crystal  space group  theory  result
SrCaSnN  Cmcm  r2SCAN  colour CIELAB (L*) 71; colour CIELAB (a*) 3; colour CIELAB (b*) 5; colour CIELAB (C*) 6
MoSb<sub>2</sub>S  C2/m  HSE06  theoretical band gap with spin-orbit coupling 0.00 eV
Y<sub>4</sub>Pd<sub>12</sub>In  Im-3m  r2SCAN  states at the Fermi level 0.17 per eV per atom
ScZr<sub>5</sub>  Amm2  r2SCAN  electrons per atom (filled shells, Sc 3d) 1.8; band centre from the Fermi level (filled shells, Sc 3d) -1.11 eV; electrons per atom (filled shells, Zr 4d) 3.1; band centre from the Fermi level (filled shells, Zr 4d) -1.38 eV
K2TlScF6  R-3  r2SCAN  electron effective mass 1.40 electron masses
Gd<sub>4</sub>RhIn  F-43m  r2SCAN  magnetisation 0.25 T; spin polarisation at Fermi level -2 %
ordered Cs<sub>1.5</sub>Na<sub>0.5</sub>OsO<sub>4</sub>  P-3m1  r2SCAN  sizes of spin moments (with spin-orbit coupling, Os) 0.63 μB; sizes of spin moments (with spin-orbit coupling, O) 0.18 μB
Rb3DySc2Te6  C2/m  r2SCAN+rVV10  volume 35 Å³ per atom
Rb<sub>2</sub>ZnI<sub>4</sub>  P2<sub>1</sub>/m  r2SCAN+rVV10  formation energy -1.3 eV per atom
CrFe<sub>4</sub>Pd<sub>15</sub>  P4/mmm  r2SCAN  states at the Fermi level 0.65 per eV per atom
Ag<sub>8</sub>TeSe<sub>6</sub>  Pmn2<sub>1</sub>  r2SCAN  energy above hull 47 meV/atom; cohesive energy 2.76 eV/atom; density 6.96 g/cm³; formation energy with spin-orbit coupling -0.061 eV/atom
Ti2CoNiIr2Al2  P-4m2  r2SCAN  resistivity times mean free path along worst axis 14.8 ×10⁻¹⁶ Ω m²